Calculated properties

atomic fluorine adsorbed on the clean (111) facet of Au, adsorbate surface density 0.86 × 10¹⁸ m⁻² by r2SCAN+rVV10 (remark: the real surface's reconstruction is left out) → shortest adsorbate–surface F–Au distance 2.35 Å